crystal, case, theory, remark, result
"indium gallium oxide (amorphous, 1 In per 5 Ga)", "O atom (bonded to 3 Ga; 3.14 Å from the defect) at an O vacancy holding one H (charge -1; as H on metal; the missing O was bonded to 1 In and 2 Ga; nearest metals Ga at 1.7 Å, In at 1.9 Å, Ga at 2.1 Å, Ga at 3.1 Å and Ga at 3.6 Å)", LAK on r2SCAN geometries, "such values missed their lab check; a learned potential made the glass; metals trap two of the electrons, and in HSE06 such forms are almost never as stable as charge +1", ¹⁷O C_Q 5.09 MHz
"indium zinc oxide (amorphous, 2 In per 1 Zn)", "O atom (bonded to 2 In and 2 Zn; 2.97 Å from the defect) at interstitial H (charge -1; as H on metal; nearest metals In at 1.8 Å, In at 1.9 Å, Zn at 2.9 Å, In at 3.0 Å and In at 3.2 Å)", DFT-r2SCAN, such values missed their lab check; a learned potential made the glass; usually not the lowest form at this charge, ¹⁷O C_Q -2.26 MHz; electric field gradient asymmetry parameter 0.47